{"compound": "CsBeVS₃", "space_group": "P2₁/m, no. 11", "method": "HSE06", "atomic volume [Å³/atom]": 22.8}
{"compound": "V₂OCl₄", "space_group": "C2/m, no. 12", "method": "r2SCAN+U+rVV10", "remark": "the magnetic order is undecided", "magnetic moment per atom [Bohr magnetons per atom]": 0.57}
{"compound": "KIrSi", "space_group": "P4/nmm, no. 129", "method": "r2SCAN+rVV10", "shear modulus μ [GPa]": 25, "elastic modulus (E) [GPa]": 60}
{"compound": "MgAu₂S₂", "space_group": "C222, no. 21", "method": "r2SCAN+rVV10", "ρ_calc [g/cm^3]": 7.13, "decomposition energy ΔEd (compound minus competing phases) [meV per atom]": 124, "cohesive energy Ec [eV/atom]": 3.71}
{"compound": "LaW₂N₃", "space_group": "I4̄m2, no. 119", "method": "r2SCAN", "formation energy [eV/atom]": -0.80}
{"compound": "(101̄0)-oriented Th₂Fe₉Si surface", "space_group": "P3m1, no. 156", "method": "r2SCAN", "specific surface energy [J/m²]": 1.84}
{"compound": "YMn2Fe2Al8", "space_group": "Fmmm", "system": "double counting: fixed, bands: pbesol, kelvin: 600", "method": "PBEsol+DMFT at 600 K with a fixed double counting", "magnetic-ion contribution to the states at the poorer edge of the DMFT gap (0 if there is no gap or a wide band sets it) [%]": 0.00}
{"compound": "Fe₈Ge", "space_group": "R3̄, no. 148", "method": "r2SCAN+rVV10", "atomic volume [Å³/atom]": 11.7}